Compound, Symmetry, System, Method, Remark, Result
monoclinic ZrO2, P21/c, "F substitutional on O, on the O site with 3 Zr neighbours at a mean 2.09 Å, net spin 0 μB at charge +1 and 1 μB at charge 0", DD-r²SCAN, such values missed their lab check, "E_opt (vertical), electron photoionization to the conduction band from charge 0 1.41 eV"
InGaZnO4, P2/m, "W on In's site next to Zn on Ga's site, with its cations ordered, on the In site with 6 O neighbours at a mean 2.19 Å, net spin 0 μB at charge +2 and 1 μB at charge +1", HISS, such values missed their lab check, "E_opt (vertical), electron photoionization to the conduction band from charge +1 2.53 eV; vertical emission energy for radiative capture of a hole by the defect in charge state +1 1.51 eV"
monoclinic HfO2, P21/c, "In on Hf's site next to Nb on Hf's site, net spin 1 μB at charge +1 and 0 μB at charge 0", HSE06, the host also self-traps holes; such energies were too low in their lab check, vertical photoionization energy for hole emission from charge state +1 1.66 eV
ordered Hf0.5Zr0.5O2, Pc, "Rh substitutional on Hf, net spin 1 μB at charge -4 and 0 μB at charge -5, in a metastable form at charge -5", DD-r²SCAN, it has rearranged away from the named sites; one charge is never the lowest (negative U); such values missed their lab check, "E_opt (vertical), electron photoionization to the conduction band from charge -5 1.89 eV"
bixbyite In2O3, Ia-3, "vacancy–F defect pair (V_In–F_O), on the In site with 6 O neighbours at a mean 2.19 Å, net spin 2 μB at charge +2 and 1 μB at charge +1", r2SCAN, the same atoms are lower as another defect; one charge would lose its carrier to a band; the host also self-traps holes; such energies were too low in their lab check, vertical photoionization energy for hole emission from charge state +2 0.66 eV
alpha-quartz SiO2, -, "oxygen divacancy (V_O–V_O), net spin 0 μB at charge 0 and 1 μB at charge -1, in a metastable form at charge 0", HSE06, such energies were too low in their lab check, "E_opt (vertical), electron photoionization to the conduction band from charge -1 2.30 eV; vertical emission energy for radiative capture of a hole by the defect in charge state -1 5.52 eV"
hexagonal La2O3, P-3m1, "Co substitutional on La, net spin 5 μB at charge +3 and 6 μB at charge +2", HSE06, the same atoms are lower as another defect; may be a broken-symmetry spin state; the spin is unsure; the host also self-traps holes; such energies were too low in their lab check, vertical photoionization energy for hole emission from charge state +3 1.67 eV
β-Ga2O3, C2/m, "Ca on Ga's site next to a vacancy of Ga, on the Ga site with 4 O neighbours at a mean 1.84 Å and the Ga site with 4 O neighbours at a mean 1.84 Å, net spin 4 μB at charge +2 and 3 μB at charge +1, in a metastable form at charge +1", HISS, it has rearranged away from the named sites; one charge is never the lowest (negative U); the same atoms are lower as another defect; the spin is unsure; the host also self-traps holes; such values missed their lab check, vertical photoionization energy for hole emission from charge state +2 2.92 eV
alpha-Al2O3, R-3c, "interstitial Ta, net spin 2 μB at charge -1 and 1 μB at charge -2, in a metastable form at charge -2", HSE06, one charge is never the lowest (negative U); the spin is unsure; such energies were too low in their lab check, "E_opt (vertical), electron photoionization to the conduction band from charge -2 2.20 eV; vertical emission energy for radiative capture of a hole by the defect in charge state -2 5.91 eV"
4H-SiC, P63mc, "O on C's site next to a vacancy of C, on the hexagonal site of C and the quasi-cubic site of C, net spin 0 μB at charge 0 and 1 μB at charge -1, in a metastable form at charge 0", HISS, such values missed their lab check, "E_opt (vertical), electron photoionization to the conduction band from charge -1 0.71 eV; vertical emission energy for radiative capture of a hole by the defect in charge state -1 2.97 eV"
wurtzite GaN, -, "vacancy–P defect pair (V_N–P_N), net spin 0 μB at charge +1 and 1 μB at charge 0, in a metastable form at charge +1", HISS, such values missed their lab check, "E_opt (vertical), electron photoionization to the conduction band from charge 0 1.75 eV; vertical emission energy for radiative capture of a hole by the defect in charge state 0 2.31 eV; vertical photoionization energy for hole emission from charge state +1 4.01 eV"
cubic Y2O3, -, "Zr substitutional on Y, on the Y site with 6 O neighbours at a mean 2.28 Å, net spin 1 μB at charge 0 and 0 μB at charge -1, in a metastable form at charge -1", HSE06, a lower electronic state was found; such energies were too low in their lab check, "E_opt (vertical), electron photoionization to the conduction band from charge -1 1.31 eV"